Simulation summary

According to PBEsol ΔSCF on r2SCAN+rVV10 geometries, a surface Co atom (bonded to 7 Si, and to 2 C of the adsorbate; 0.2 Å below the adsorbate-free surface's top heavy atom) beside intact adsorbed hexafluoroacetylacetone (enol) on bare CoSi2(111), ending in a Si-Co-Si trilayer (coverage 0.91 per nm²) (remark: its lab check passed, but had no case like this) has a Co 2p3/2 CLS relative to the substrate component of 0.15 eV.
At the r2SCAN ΔSCF level, a Zn atom (neighbours O at 1.93, 1.99, 2.02 and 2.03 Å; nearest metal Zn at 3.03 Å; 2.16 Å from the defect) at an O vacancy (charge +2; the missing O was bonded to 2 Ga and 2 Zn; nearest metals Ga at 2.1 Å, Zn at 2.2 Å, Zn at 2.3 Å, Ga at 2.3 Å and In at 3.4 Å) in amorphous InGaZnO4 cooled from the melt at 3 K/ps (remark: not checked against measurements; a learned potential made the glass; without the cell's charged background, about 0.2 eV higher per unit of positive charge) shows a Zn 2p binding energy relative to the average for zinc in the defect-free film of 0.27 eV.
At the r2SCAN+rVV10 level, polar orthorhombic (Pca21) HfO2 with Sr on 3.12% of the cation sites and compensating vacancies on 1.56% of the O sites ((001) film, +2% biaxial strain, Hf31SrO63 SQS cell, single domain, axis 1 = long axis, axis 3 ∥ P (fluorite reference)) (remark: not checked against measurements) shows a piezoelectric stress constant e33 of -2.06 C m⁻², a piezoelectric stress constant e31 of -2.94 C m⁻², a piezoelectric stress constant e32 of -1.94 C m⁻², a piezoelectric stress constant e15 of -0.60 C m⁻² and a piezoelectric stress constant e24 of 0.35 C m⁻².
According to HSE06-D3(BJ)//r2SCAN+rVV10, the reaction O-SiHCl2* + H → O-SiHCl* + HCl (ligand's removal by a hydrogen atom; following O-H* + SiHCl3 → O-SiHCl2* + HCl; the grafted Si is bonded to one O of the surface) on α-cristobalite SiO2(101) with 4.9 single silanols per nm² (1.63 nm² cell) (remark: not checked against measurements; no other adsorption site was searched) has an E_ads before reaction (negative = bound) of -0.03 eV.
According to PBE0-D3(BJ)//ωB97X-D3(BJ), the Rh(O2CH) + rearranged O2CH⁺ + 2e⁻ channel in the electron ionization of gas-phase Rh(O2CH)2 (remark: not checked against measurements) has a thermodynamic threshold energy at 0 K of 11.49 eV.
At the LAK on r2SCAN geometries level, a Ga atom (neighbours O at 1.84, 1.90 and 1.91 Å; nearest metal Zn at 2.74 Å; 1.82 Å from the defect) with the most spin in its sphere at an O vacancy (charge +1; the missing O was bonded to 2 Ga and 1 Zn; nearest metals Zn at 1.5 Å, Ga at 1.8 Å, Ga at 3.0 Å, Ga at 3.1 Å and Ga at 3.3 Å) in amorphous Ga-Zn oxide (Ga:Zn = 1:1) (remark: a learned potential made the glass; this form is never the stable one in HSE06) shows an integrated s spin density within the atom's PAW sphere of 0.117 electrons, a p contribution to the atom's net spin in its projector augmented-wave (PAW) sphere of 0.100 electrons and a nd↑ − nd↓ in the atom's PAW sphere of 0.002 electrons.
According to HSE06 hybrid DFT, vanadium on Se's site in free-standing monolayer 2H-WSe2 (remark: such values missed their lab check) has a (0/+1) level relative to the valence band maximum of 0.34 eV, a (0/+1) level's depth below the conduction band minimum of 1.73 eV, an ε(+1/0) vs. vacuum of -5.13 eV, a (-1/0) level relative to the valence band maximum of 1.57 eV, a (-1/0) level's depth below the conduction band minimum of 0.51 eV and an ε(0/-1) vs. vacuum of -3.91 eV.
At the r2SCAN meta-GGA level, an extra barium atom in CH2-bridged organosilicate glass (SiCOH) with a CH2 bridge fraction of 0.25 (charge state +2, averaged over the lowest-energy site in each cell) (remark: this method missed its lab check; the glass is a bond-switching model) shows a nearest-neighbour distance from Ba of 2.66 Å.